DFT results

According to DFT-PBEsol, YPdAuAg in I-4m2 (remark: without LO-TO splitting) has a highest zone-center phonon of 187 cm-1.

According to SevenNet-0 (machine-learned potential), In2GeTe6 in C2/c (remark: without LO-TO splitting) has a highest zone-center phonon of 194 cm-1.

At the DFT-PBEsol level, HfTiSi in P-62m (remark: without LO-TO splitting) shows a highest zone-center phonon of 444 cm-1.

According to DFT-PBEsol, ZnCo<sub>2</sub>Y<sub>3</sub> in P4/mmm, #123 (remark: without LO-TO splitting) has a highest zone-center phonon of 200 cm-1.

At the SevenNet-0 (machine-learned potential) level, LaO<sub>3</sub> in Cmcm, #63 (remark: without LO-TO splitting) shows a highest zone-center phonon of 1060 cm-1.

At the EAM (force field) level, Al<sub>4</sub>Co<sub>3</sub> in R-3m, #166 (remark: without LO-TO splitting) shows a highest zone-center phonon of 368 cm-1.

According to DFT-PBEsol, Cu<sub>3</sub>Pt<sub>4</sub>W in I4/mmm, #139 (remark: without LO-TO splitting) has a highest zone-center phonon of 213 cm-1.

At the PET-OMat-S (machine-learned potential) level, In4AlSb5 in I-4m2 (remark: without LO-TO splitting) shows a highest zone-center phonon of 291 cm-1.

At the SevenNet-0 (machine-learned potential) level, AlAgYLa in P4mm, #99 (remark: without LO-TO splitting) shows a highest zone-center phonon of 191 cm-1.

At the EAM (force field) level, Ta8W in I4/mmm (remark: without LO-TO splitting) shows a highest zone-center phonon of 160 cm-1.

According to DFT-PBEsol, ordered Ta<sub>0.5</sub>Nb<sub>0.5</sub>W<sub>0.5</sub>Mo<sub>0.5</sub> in F-43m, #216 (remark: without LO-TO splitting) has a highest zone-center phonon of 243 cm-1.

At the DFT-PBEsol level, Zn<sub>4</sub>RhZr<sub>5</sub> in P4/mmm, #123 (remark: without LO-TO splitting) shows a highest zone-center phonon of 215 cm-1.

According to PET-OMAD-S (machine-learned potential), InCuAg<sub>2</sub>S<sub>4</sub> in I-4, #82 (remark: without LO-TO splitting) has a highest zone-center phonon of 308 cm-1.

At the rVV10 level, MnNb2S6 in C2/m (remark: not the ground state; without LO-TO splitting) shows a highest zone-center phonon of 388 cm-1.

According to DFT-PBEsol, Ba4SbI5 in C2/m (remark: without LO-TO splitting) has a highest zone-center phonon of 115 cm-1.

At the DFT-PBEsol level, La3Rh4Ga2 in C2/m (remark: without LO-TO splitting) shows a highest zone-center phonon of 237 cm-1.

At the PET-MAD-S 1.6 (machine-learned potential) level, Al<sub>4</sub>PtRu<sub>3</sub> in R-3m, #166 (remark: without LO-TO splitting) shows a highest zone-center phonon of 345 cm-1.

At the DFT-PBEsol level, Al<sub>3</sub>Au<sub>2</sub>RhHf<sub>3</sub> in P-62m, #189 (remark: without LO-TO splitting) shows a highest zone-center phonon of 367 cm-1.

According to SevenNet-l3i5 (machine-learned potential), ordered Mg<sub>0.4</sub>Cd<sub>0.6</sub>S<sub>0.6</sub>Te<sub>0.4</sub> in R3m, #160 (remark: without LO-TO splitting) has a highest zone-center phonon of 324 cm-1.

According to PET-OMat-S (machine-learned potential), ZnNiCoTi in I-4m2, #119 (remark: without LO-TO splitting) has a highest zone-center phonon of 274 cm-1.

According to DFT-PBEsol, RaMg2S3 in Immm (remark: without LO-TO splitting) has a highest zone-center phonon of 339 cm-1.

According to MACE-MPA-0 (machine-learned potential), GaAlNSb in Cc (remark: without LO-TO splitting) has a highest zone-center phonon of 504 cm-1.

According to DFT-PBEsol, SnPdSe<sub>2</sub> in R-3m, #166 (remark: without LO-TO splitting) has a highest zone-center phonon of 149 cm-1.

According to DFT-r2SCAN, Sn<sub>3</sub>InAu<sub>6</sub> in Cmc2<sub>1</sub>, #36 (remark: without LO-TO splitting) has a highest zone-center phonon of 153 cm-1.

At the SevenNet-l3i5 (machine-learned potential) level, PdNi2Zn3 in P4/mmm (remark: without LO-TO splitting) shows a highest zone-center phonon of 229 cm-1.

According to PET-OMat-S (machine-learned potential), Al<sub>12</sub>Ru in Im-3, #204 (remark: without LO-TO splitting) has a highest zone-center phonon of 353 cm-1.

According to DFT-PBEsol, MgSrGe<sub>3</sub> in Cmcm, #63 (remark: without LO-TO splitting) has a highest zone-center phonon of 253 cm-1.

At the MACE-MPA-0 (machine-learned potential) level, Ni5Al in P-62m (remark: without LO-TO splitting) shows a highest zone-center phonon of 314 cm-1.

According to PET-MAD-S 1.6 (machine-learned potential), PbHg4Se5 in Imm2 (remark: without LO-TO splitting) has a highest zone-center phonon of 166 cm-1.

At the DFT-PBEsol level, GaIn<sub>5</sub>Y<sub>6</sub> in Cmmm, #65 (remark: without LO-TO splitting) shows a highest zone-center phonon of 183 cm-1.

At the DFT (LDA) level, Ge<sub>2</sub>Bi<sub>2</sub>Se<sub>5</sub> in P-3m1, #164 (remark: without LO-TO splitting) shows a highest zone-center phonon of 192 cm-1.

According to PET-OMat-S (machine-learned potential), Bi<sub>2</sub>Ca<sub>3</sub>NaH in Immm, #71 (remark: without LO-TO splitting) has a highest zone-center phonon of 831 cm-1.